DFT results

Calculations on aluminum-site technetium in w-aluminium nitride (charge +1, spin 1/2, about Cs symmetry, nucleus: N with 1 Tc at 1.90 Å and 3 Al at 1.92 to 1.95 Å, 1.9 Å from the atom with the most spin) with PBEsol on HSE06 geometries yield an isotropic ¹⁴N hfcc of -1.34 MHz, an axial part b of the ¹⁴N hyperfine interaction (A∥ = a_iso + 2b) of 4.15 MHz, a CQ(¹⁴N) of 0.61 MHz and a net spin within the atom's Voronoi cell of 0.080 electrons. Calculations on a complex of boron-site carbon and boron-site magnesium in h-boron nitride [P63/mmc] (at the measured lattice, charge +1, spin 1/2, about C1 symmetry, nucleus: N with 3 B at 1.45 to 1.46 Å, 2.41 Å from the atom with the most spin) with HSE06 yield an isotropic ¹⁴N hfcc of 7.39 MHz, an axial part b of the ¹⁴N hyperfine interaction (A∥ = a_iso + 2b) of 2.36 MHz, a net spin within the atom's Voronoi cell of 0.037 electrons, an integrated s spin density inside the atomic PAW sphere of 0.003 electrons and a spin-up minus spin-down p occupation in the atom's PAW sphere of 0.029 electrons. Calculations on interstitial Ru in wurtzite GaN [P63mc] (charge +1, spin 1/2, about Cs symmetry, nucleus: N with 4 Ga at 1.90 to 2.07 Å and 1 Ru at 2.33 Å, 2.33 Å from the atom with the most spin) with PBEsol on HSE06 geometries (remark: this charge is never the stable one) yield an isotropic ¹⁴N hfcc of 50.4 MHz, an axial part b of the ¹⁴N hyperfine interaction (A∥ = a_iso + 2b) of 3.64 MHz, a CQ(¹⁴N) of 0.82 MHz and a net spin within the atom's Voronoi cell of 0.089 electrons. With HSE06, we obtain for silicon-site rhenium in β-trisilicon tetranitride [P63/m] (charge +2, spin 1/2, about Cs symmetry, nucleus: N with 2 Si at 1.78 to 1.80 Å and 1 Re at 1.84 Å, 1.84 Å from the atom with the most spin, mean of 2 alike) an isotropic ¹⁴N hfcc of -4.12 MHz, an axial part b of the ¹⁴N hyperfine interaction (A∥ = a_iso + 2b) of 1.98 MHz, a CQ(¹⁴N) of 0.71 MHz, an asymmetry parameter η of 0.65, a net spin within the atom's Voronoi cell of 0.018 electrons and an integrated s spin density inside the atomic PAW sphere of -0.002 electrons.